[r2SCAN+rVV10] Hg3Tl10Cl16 (I4/m), neutral Hg vacancy (V_Hg), Wyckoff position 4d at (0, 0.5, 0.25), in the Hg-rich limit: energy of formation with atoms fixed at their unrelaxed positions = 3.90 eV, ΔM_tot = 2 μ_B
[r²SCAN] Mg (Im-3m), (211) surface, ending in half a plane of Mg over Mg: E_vac − EF = 3.71 eV [experiment: Mg (P63/mmc): work function = 3.7 eV (photoelectric)]
[HSE] α-BeO, Be self-interstitial (Be_i) (remark: further charges may be stable): zero-phonon energy for hole capture at a centre of charge +1 = 6.37 eV, Franck–Condon shift for hole capture at charge +1 = 2.24 eV, avg. phonon energy (h⁺ capture at q = +1) = 103 meV, lower bound on the HR factor for hole capture at charge +1 = 21.7, classical hole capture barrier (q = +1) = 1.91 eV, peak emission energy Eem for hole capture at charge +1 (if radiative) = 4.14 eV
[r²SCAN] PtNi3 (I4/mmm), (101) surface, top layer a half layer of Ni, then Ni and Pt: site-projected magnetic moment of the outermost Ni atoms = 0.96 μ_B, site-projected magnetic moment of the outermost Pt atoms = 0.36 μ_B